When MgTiF5 (space group C2/c) is calculated with HSE06, the sizes of the largest moments within atomic spheres (Ti) is 0.69 μB. We ran HSE06 on orthorhombic K3Mn2Br3Cl4 (space group Immm) and found that its sizes of the largest moments within atomic spheres (Mn) is 4.41 μB. We ran HSE06 on monoclinic FeNiP4 (space group P2/m) and found that its sizes of the largest moments within atomic spheres (Fe) is 0.93 μB. When PaTiO4 (space group P2/c) is calculated with HSE06, the sizes of the largest moments within atomic spheres (Ti) is 0.59 μB. When rhombohedral YbCrF6 (space group R-3) is calculated with HSE06, the sizes of the largest moments within atomic spheres (Cr) is 2.43 μB and the sizes of the largest moments within atomic spheres (Yb) is 0.99 μB. When orthorhombic Ag5CrBr8 (space group Cmmm) is calculated with HSE06, the sizes of the largest moments within atomic spheres (Cr) is 2.97 μB. We ran HSE06 on monoclinic NiCr3(PO4)4 (space group Pm) and found that its sizes of the largest moments within atomic spheres (Cr) is 2.42 μB and its sizes of the largest moments within atomic spheres (Ni) is 1.70 μB. When RbBa2Ni2F11 (space group I4/mmm) is calculated with HSE06, the sizes of the largest moments within atomic spheres (Ni) is 0.84 μB.